First-principles data

crystal & case & theory & result \\
\hline
zb-GaN:Mg,Nb with Mg on 8.33% and Nb on 4.17% of cation sites & stress-free, one quasi-random Ga42Mg4Nb2N48 cell & r²SCAN+rVV10 & mean q$_{B}$(Ga) 1.64 e; mean q$_{B}$(Nb) 2.36 e; mean q$_{B}$(Mg) 1.69 e; mean q$_{B}$(N) -1.68 e \\
polar orthorhombic ZrO$_{2}$ (space group 29) with cation-site Ga at 6.25% and compensating O vacancies on 1.56% of the O sublattice & (001) film at +1% biaxial strain, one quasi-random Zr30Ga2O63 cell & r²SCAN+rVV10 & mean q$_{B}$(Ga) 2.00 e; mean q$_{B}$(Zr) 2.69 e; mean q$_{B}$(O) -1.34 e \\
(Mg, Ti)-codoped w-GaN with Mg on 16.7% and Ti on 16.7% of cation sites & (0001) film at 0% biaxial strain, one quasi-random Ga32Mg8Ti8N48 cell & r²SCAN+rVV10 & mean q$_{B}$(Ga) 1.65 e; mean q$_{B}$(Mg) 1.70 e; mean q$_{B}$(Ti) 2.04 e; mean q$_{B}$(N) -1.73 e \\
zincblende Ga$_{0.75}$Sc$_{0.25}$N with 8.33% Al cation substitution & stress-free, one quasi-random Ga32Sc12Al4N48 cell & r²SCAN+rVV10 & mean q$_{B}$(Ga) 1.63 e; mean q$_{B}$(Sc) 1.88 e; mean q$_{B}$(Al) 2.49 e; mean q$_{B}$(N) -1.76 e \\
zinc blende GaN with Sc on 45.8% of the cation sites & stress-free, one quasi-random Ga26Sc22N48 cell & r²SCAN+rVV10 & mean q$_{B}$(Ga) 1.61 e; mean q$_{B}$(Sc) 1.87 e; mean q$_{B}$(N) -1.73 e \\
Ga,Sc-codoped m-ZrO$_{2}$ (P21/c), 6.25% Ga and 6.25% Sc per cation site, compensating V_O on 3.12% of O sites & stress-free, one quasi-random Zr28Ga2Sc2O62 cell & r²SCAN+rVV10 & mean q$_{B}$(Ga) 1.99 e; mean q$_{B}$(Zr) 2.68 e; mean q$_{B}$(Sc) 2.13 e; mean q$_{B}$(O) -1.34 e \\
(Li, P)-codoped w-GaN with Li on 8.33% and P on 8.33% of cation sites & stress-free, one quasi-random Ga40Li4P4N48 cell & r²SCAN+rVV10 & mean q$_{B}$(Ga) 1.66 e; mean q$_{B}$(Li) 0.87 e; mean q$_{B}$(P) 3.42 e; mean q$_{B}$(N) -1.74 e \\
antipolar orthorhombic (Pbca) Hf0.5Zr0.5O2 with Ga on 6.25% of the cation sites and compensating vacancies on 1.56% of the O sites & stress-free, one quasi-random Hf15Zr15Ga2O63 cell & r²SCAN+rVV10 & mean q$_{B}$(Ga) 2.00 e; mean q$_{B}$(Hf) 2.73 e; mean q$_{B}$(Zr) 2.68 e; mean q$_{B}$(O) -1.35 e \\
antipolar Pbca phase of Hf$_{0.5}$Zr$_{0.5}$O$_{2}$ with Ga substituted on 6.25% of the cation sites and 1.56% of the O sites vacant for charge compensation & clamped to the polar phase's (111) plane at +3% biaxial strain, in its own lowest orientation, one quasi-random Hf15Zr15Ga2O63 cell & r²SCAN+rVV10 & mean q$_{B}$(Ga) 1.99 e; mean q$_{B}$(Hf) 2.73 e; mean q$_{B}$(Zr) 2.68 e; mean q$_{B}$(O) -1.35 e \\
(Mg, Si)-codoped w-GaN with Mg on 8.33% and Si on 8.33% of cation sites & stress-free, one quasi-random Ga40Mg4Si4N48 cell & r²SCAN+rVV10 & mean q$_{B}$(Ga) 1.67 e; mean q$_{B}$(Mg) 1.70 e; mean q$_{B}$(Si) 3.13 e; mean q$_{B}$(N) -1.79 e \\
(Sr, Ti) co-doped layered hexagonal GaN with 12.5% Sr and 12.5% Ti on the cation sites, layers held flat & stress-free, one quasi-random Ga36Sr6Ti6N48 cell & r²SCAN+rVV10 & mean q$_{B}$(Ga) 1.65 e; mean q$_{B}$(Ti) 2.06 e; mean q$_{B}$(Sr) 1.42 e; mean q$_{B}$(N) -1.68 e \\
wurtzite GaN with Y on 8.33% of the cation sites & (0001) film at +3% biaxial strain, one quasi-random Ga44Y4N48 cell & r²SCAN+rVV10 & mean q$_{B}$(Ga) 1.64 e; mean q$_{B}$(Y) 2.02 e; mean q$_{B}$(N) -1.67 e \\